First-principles data

| Formula | Case | Functional | Remark | Result |
|---|---|---|---|---|
| slab model of the monoclinic ZrO2 (-111) surface (P21/c, free-standing, 8 cation layers) | relaxed in-plane lattice parameters, as-cut surface areas, clean surfaces | r2SCAN+rVV10 | not checked against measurements; the k-mesh can miss a band edge | mean electron affinity χ of the two faces, referenced to the bulk conduction band minimum 3.02 eV |
| a free-standing (010) film of 6 cation layers cut from monoclinic (P21/c) HfO2 | bare | r2SCAN+rVV10 | not checked against measurements; the k-mesh can miss a band edge | mean electron affinity χ of the two faces, referenced to the bulk conduction band minimum 3.71 eV |
| a free-standing (010) film of 8 cation layers cut from antipolar orthorhombic (Pbca) Hf0.5Zr0.5O2 | indexed on a 10.0 × 5.2 × 5.1 Å cell, Hf and Zr in alternate planes, bare | one-shot HSE06 on r2SCAN+rVV10 orbitals and geometries | not checked against measurements; the k-mesh can miss a band edge | electron affinity from the bulk band edge for the surface with the higher vacuum level 4.20 eV; electron affinity E_vac − EC (bulk EC, lower of the two faces' vacuum levels) 3.23 eV |
| 10-cation-layer rutile (P42/mnm) TiO2(001) slab in vacuum | biaxial strain ε = +2%, bare surfaces | one-shot HSE06 on r2SCAN+rVV10 orbitals and geometries | not checked against measurements; one-shot gaps come out too wide in this compound; the k-mesh can miss a band edge | electron affinity of the surface with the higher vacuum level 2.81 eV; EEA on the low-vacuum-level side of the slab 2.77 eV; calculated E_gap (counting any surface states) 4.1 eV |